compound, symmetry, system, theory, remark, γ_surf [J m-2]
tetragonal Zn2Ni3W, "P4/mmm, No. 123", "(101) surface plane, film thickness 12.9 Å", MACE-MPA-0 (machine-learned potential), -, 2.02
tetragonal BiAgSr, "P4/nmm, No. 129", "(001) surface plane, film thickness 7.5 Å", r2SCAN+D3(BJ), doubtful: it includes the strain energy of another functional's geometry, 0.48
hexagonal ZnKP, "P63/mmc, No. 194", "(11-20) surface plane, film thickness 6.1 Å", PBEsol, -, 0.63
monoclinic PdSr2Ge2, "C2/m, No. 12", "(010) surface plane, film thickness 8.8 Å", LDA, doubtful: it includes the strain energy of another functional's geometry, 1.02
tetragonal Cu2Ni3Co, "P4mm, No. 99", "(110) surface plane, film thickness 7.0 Å", PET-OMat-S (machine-learned potential), -, 2.20
monoclinic Zn6Au2Pd, "C2/m, No. 12", "(100) surface plane, film thickness 8.3 Å", HSE06, doubtful: it includes the strain energy of another functional's geometry, 1.18
cubic RhSrKH6, "F-43m, No. 216", "(110) surface plane, film thickness 8.1 Å", LDA, doubtful: it includes the strain energy of another functional's geometry, 0.53
rhombohedral SnPb4SeTe4, "R-3m, No. 166", "(11-20) surface plane, film thickness 9.0 Å", r2SCAN+rVV10, -, 0.41
orthorhombic CoAgF4, "Cmmm, No. 65", "(010) surface plane, film thickness 14.5 Å", PBEsol, not the ground state, 0.17
tetragonal GaGe2Sb, "I-42d, No. 122", "(110) surface plane, film thickness 10.4 Å", HSE06, doubtful: it includes the strain energy of another functional's geometry, 0.78
tetragonal Ir2Ti2Mg, "P4/mbm, No. 127", "(101) surface plane, film thickness 10.9 Å", HSE06, doubtful: it includes the strain energy of another functional's geometry, 2.18
rhombohedral AgAuMgSr, "R3m, No. 160", "(11-20) surface plane, film thickness 11.7 Å", r2SCAN+SOC, doubtful: it includes the strain energy of another functional's geometry, 0.78
Sc4SnC2Se, P-6m2, "(11-20) surface, 6.8 Å film", PBEsol, -, 1.50
tetragonal GaCu2AsSe4, "I-42m, No. 121", "(100) surface plane, film thickness 11.4 Å", PBEsol, -, 0.59
rhombohedral Ti6ZrGe4, "R-3m, No. 166", "(0001) surface plane, film thickness 21.1 Å", HSE12s, doubtful: it includes the strain energy of another functional's geometry, 1.97
orthorhombic Pd2Sr2Ba, "Cmc21, No. 36", "(100) surface plane, film thickness 6.7 Å", HSE06, doubtful: it includes the strain energy of another functional's geometry, 0.55
tetragonal GaRu5Ti4, "P4/mmm, No. 123", "(110) surface plane, film thickness 4.3 Å", HSE12s, doubtful: it includes the strain energy of another functional's geometry, 2.85
L12 Rh3Ta, -, "(111) surface plane, film thickness 8.9 Å", PBEsol, -, 2.76
cubic FeSi2, "Fm-3m, No. 225", "(110) surface plane, film thickness 7.6 Å", TM, -, 1.91
BaAg5Zn2, Immm, "(010) surface, 11.4 Å film", r2SCAN, -, 0.79
hexagonal CaBaAs2, "P-6m2, No. 187", "(11-20) surface plane, film thickness 9.4 Å", HSE06, -, 0.77
Sr2PbO4-type SnCd2O4, -, "(010) surface plane, film thickness 9.9 Å", vdW-DF3-opt2, doubtful: it includes the strain energy of another functional's geometry, 1.11
orthorhombic ZnCd2Mg2S5, "Imm2, No. 44", "(100) surface plane, film thickness 6.0 Å", MACE-MPA-0+D3(BJ) (machine-learned potential), -, 0.69
NaCl-type PuSb, -, "(001) surface plane, film thickness 6.2 Å", HSE06, doubtful: it includes the strain energy of another functional's geometry, 0.03